Calculated properties

[r2SCAN] wurtzite-structure Al0.67Sc0.33N with 4.17% of its cation sites occupied by Gd, stress-free, one quasi-random Al30Sc16Gd2N48 cell, single domain (remark: not checked against measurements): elastic constant C11 = 295 GPa, elastic constant C12 = 145 GPa, elastic constant C13 = 129 GPa, elastic constant C33 = 202 GPa, elastic constant C44 = 99 GPa
[r²SCAN+rVV10] Pca21-phase HfO2 in which Si fills adjacent cation planes normal to a in turn, on 12.5% of the cation sites, stress-free, Hf28Si4O64 cell, single domain, axis 1 the long one and 3 along the polarization as counted from fluorite (remark: not checked against measurements): elastic constant C11 = 366 GPa, elastic constant C22 = 391 GPa, elastic constant C33 = 393 GPa, elastic constant C23 = 143 GPa, elastic constant C13 = 114 GPa, elastic constant C12 = 148 GPa
[r²SCAN+rVV10] polar orthorhombic (Pca21) Hf0.5Zr0.5O2 with La on 6.25% of the cation sites and compensating vacancies on 1.56% of the O sites, (001) film at +2% biaxial strain, one quasi-random Hf15Zr15La2O63 cell, single domain, axis 1 the long one and 3 along the polarization as counted from fluorite (remark: not checked against measurements): elastic constant C11 = 231 GPa, elastic constant C22 = 338 GPa, elastic constant C33 = 331 GPa, elastic constant C23 = 104 GPa, elastic constant C13 = 69 GPa, elastic constant C12 = 70 GPa
[LDA] Si-doped polar orthorhombic (Pca2_1) Hf0.5Zr0.5O2 with Si on 6.25% of the cation sites and uncompensated vacancies on 1.56% of the O sites, stress-free, one quasi-random Hf15Zr15Si2O63 cell, single domain, axis 1 the long one and 3 along the polarization as counted from fluorite (remark: not checked against measurements): elastic constant C11 = 344 GPa, elastic constant C22 = 393 GPa, elastic constant C33 = 401 GPa, elastic constant C23 = 146 GPa, elastic constant C13 = 123 GPa, elastic constant C12 = 143 GPa
[PBEsol] wurtzite ZnO with tin substituted on 4.17% of cation sites and a compensating cation-vacancy concentration of 4.17% of cation sites, stress-free, one quasi-random Zn44Sn2O48 cell, single domain (remark: not checked against measurements; the gap is narrow, which makes responses unsure): elastic constant C11 = 177 GPa, elastic constant C12 = 108 GPa, elastic constant C13 = 89 GPa, elastic constant C33 = 154 GPa, elastic constant C44 = 35 GPa
[LDA] polar orthorhombic (Pca21) HfO2 with Al on 6.25% of the cation sites and Nb on 6.25% of the cation sites, stress-free, one quasi-random Hf28Al2Nb2O64 cell, single domain, axis 1 the long one and 3 along the polarization as counted from fluorite (remark: not checked against measurements): elastic constant C11 = 386 GPa, elastic constant C22 = 405 GPa, elastic constant C33 = 400 GPa, elastic constant C23 = 137 GPa, elastic constant C13 = 117 GPa, elastic constant C12 = 151 GPa
[r²SCAN+rVV10] Ce-doped polar orthorhombic ZrO2 (Pca2₁) with Ce on 6.25% of cation sites, (001) film at +1% biaxial strain, one quasi-random Zr30Ce2O64 cell, single domain, axis 1 the long one and 3 along the polarization as counted from fluorite (remark: not checked against measurements): elastic constant C11 = 312 GPa, elastic constant C22 = 370 GPa, elastic constant C33 = 352 GPa, elastic constant C23 = 118 GPa, elastic constant C13 = 93 GPa, elastic constant C12 = 114 GPa
[LDA] Mg-substituted wurtzite AlN, 12.5% on cation sites, with 4.17% of N sites vacant to compensate, stress-free, one quasi-random Al42Mg6N46 cell, single domain (remark: not checked against measurements): elastic constant C11 = 328 GPa, elastic constant C12 = 130 GPa, elastic constant C13 = 107 GPa, elastic constant C33 = 286 GPa, elastic constant C44 = 96 GPa
[LDA] polar orthorhombic (Pca21) HfO2 with La on 6.25% of the cation sites and Mo on 3.12% of the cation sites, stress-free, one quasi-random Hf29La2MoO64 cell, single domain, axis 1 the long one and 3 along the polarization as counted from fluorite (remark: not checked against measurements): elastic constant C11 = 378 GPa, elastic constant C22 = 394 GPa, elastic constant C33 = 373 GPa, elastic constant C23 = 138 GPa, elastic constant C13 = 124 GPa, elastic constant C12 = 158 GPa
[LDA] wurtzite-structure AlN with 33.3% of its cation sites occupied by Lu, (0001) film at +2% biaxial strain, one quasi-random Al32Lu16N48 cell, single domain (remark: not checked against measurements): elastic constant C11 = 268 GPa, elastic constant C12 = 133 GPa, elastic constant C13 = 129 GPa, elastic constant C33 = 184 GPa, elastic constant C44 = 101 GPa
[LDA] wurtzite-type GaN, (0001) film at +2% biaxial strain, single domain (remark: not checked against measurements): elastic constant C11 = 331 GPa, elastic constant C12 = 107 GPa, elastic constant C13 = 91 GPa, elastic constant C33 = 367 GPa, elastic constant C44 = 99 GPa
[HSE06] polar orthorhombic (Pca21) ZrO2 with Y on 12.5% of the cation sites and compensating vacancies on 3.12% of the O sites, stress-free, one quasi-random Zr28Y4O62 cell, single domain, axis 1 the long one and 3 along the polarization as counted from fluorite (remark: not checked against measurements; a more distorted form of the stress-free polar phase is lower): elastic constant C11 = 327 GPa, elastic constant C22 = 372 GPa, elastic constant C33 = 385 GPa, elastic constant C23 = 131 GPa, elastic constant C13 = 105 GPa, elastic constant C12 = 132 GPa
[PBEsol] polar o-phase (Pca21) Hf0.5Zr0.5O2 containing uncompensated O vacancies at a site concentration of 6.25%, stress-free, one quasi-random Hf16Zr16O60 cell, single domain, axis 1 the long one and 3 along the polarization as counted from fluorite (remark: not checked against measurements): elastic constant C11 = 362 GPa, elastic constant C22 = 353 GPa, elastic constant C33 = 295 GPa, elastic constant C23 = 113 GPa, elastic constant C13 = 110 GPa, elastic constant C12 = 152 GPa
[LDA] polar orthorhombic (Pca21) Hf0.5Zr0.5O2 with Gd on 6.25% of the cation sites and compensating vacancies on 1.56% of the O sites, stress-free, one quasi-random Hf15Zr15Gd2O63 cell, single domain, axis 1 the long one and 3 along the polarization as counted from fluorite (remark: not checked against measurements): elastic constant C11 = 392 GPa, elastic constant C22 = 385 GPa, elastic constant C33 = 373 GPa, elastic constant C23 = 132 GPa, elastic constant C13 = 131 GPa, elastic constant C12 = 164 GPa
[PBEsol] Zn and Si co-doped wurtzite AlN (8.33% and 8.33% of cation sites, respectively), stress-free, one quasi-random Al40Zn4Si4N48 cell, single domain (remark: not checked against measurements): elastic constant C11 = 368 GPa, elastic constant C12 = 135 GPa, elastic constant C13 = 107 GPa, elastic constant C33 = 352 GPa, elastic constant C44 = 105 GPa
[PBEsol] wurtzite ZnO with Ca on 16.7% of the cation sites, stress-free, one quasi-random Zn40Ca8O48 cell, single domain (remark: not checked against measurements): elastic constant C11 = 180 GPa, elastic constant C12 = 114 GPa, elastic constant C13 = 103 GPa, elastic constant C33 = 158 GPa, elastic constant C44 = 34 GPa
[PBEsol] polar orthorhombic (Pca21) HfO2 with Sr on 3.12% of the cation sites and compensating vacancies on 1.56% of the O sites, stress-free, one quasi-random Hf31SrO63 cell, single domain, axis 1 the long one and 3 along the polarization as counted from fluorite (remark: not checked against measurements): elastic constant C11 = 372 GPa, elastic constant C22 = 373 GPa, elastic constant C33 = 371 GPa, elastic constant C23 = 124 GPa, elastic constant C13 = 115 GPa, elastic constant C12 = 145 GPa
[r²SCAN+rVV10] polar orthorhombic (Pca21) Hf0.5Zr0.5O2 with Gd on 12.5% of the cation sites and Nb on 12.5% of the cation sites, stress-free, one quasi-random Hf12Zr12Gd4Nb4O64 cell, single domain, axis 1 the long one and 3 along the polarization as counted from fluorite (remark: not checked against measurements): elastic constant C11 = 326 GPa, elastic constant C22 = 368 GPa, elastic constant C33 = 347 GPa, elastic constant C23 = 117 GPa, elastic constant C13 = 93 GPa, elastic constant C12 = 126 GPa
[PBEsol] wurtzite-structure Al0.67Sc0.33N with 8.33% of its cation sites occupied by B, (0001) film at +3% biaxial strain, one quasi-random Al28Sc16B4N48 cell, single domain (remark: not checked against measurements): elastic constant C11 = 267 GPa, elastic constant C12 = 133 GPa, elastic constant C13 = 126 GPa, elastic constant C33 = 116 GPa, elastic constant C44 = 116 GPa
[LDA] Sc-substituted wurtzite AlN (50% of all cation sites) with substitution limited to every second c-plane cation layer, stress-free, Al24Sc24N48 cell, single domain: elastic constant C11 = 283 GPa, elastic constant C12 = 137 GPa, elastic constant C13 = 143 GPa, elastic constant C33 = 168 GPa, elastic constant C44 = 79 GPa
[r²SCAN+rVV10] polar orthorhombic (Pca21) ZrO2 with Sr on 3.12% of the cation sites and compensating vacancies on 1.56% of the O sites, (111) film at +3% biaxial strain, one quasi-random Zr31SrO63 cell, single domain, axis 1 the long one and 3 along the polarization as counted from fluorite (remark: not checked against measurements): elastic constant C11 = 227 GPa, elastic constant C22 = 341 GPa, elastic constant C33 = 354 GPa, elastic constant C23 = 104 GPa, elastic constant C13 = 61 GPa, elastic constant C12 = 85 GPa
[PBEsol] wurtzite-structure Al0.67Sc0.33N with 8.33% of its cation sites occupied by Y, (0001) film at 0% biaxial strain, one quasi-random Al28Sc16Y4N48 cell, single domain (remark: not checked against measurements): elastic constant C11 = 265 GPa, elastic constant C12 = 147 GPa, elastic constant C13 = 131 GPa, elastic constant C33 = 172 GPa, elastic constant C44 = 92 GPa
[HSE06] polar orthorhombic (Pca21) ZrO2 with Sc on 12.5% of the cation sites and Ta on 12.5% of the cation sites, stress-free, one quasi-random Zr24Sc4Ta4O64 cell, single domain, axis 1 the long one and 3 along the polarization as counted from fluorite (remark: not checked against measurements): elastic constant C11 = 316 GPa, elastic constant C22 = 393 GPa, elastic constant C33 = 387 GPa, elastic constant C23 = 124 GPa, elastic constant C13 = 83 GPa, elastic constant C12 = 118 GPa
[r2SCAN] wurtzite ZnO with Sr on 8.33% of the cation sites, stress-free, one quasi-random Zn44Sr4O48 cell, single domain (remark: not checked against measurements): elastic constant C11 = 188 GPa, elastic constant C12 = 118 GPa, elastic constant C13 = 106 GPa, elastic constant C33 = 191 GPa, elastic constant C44 = 35 GPa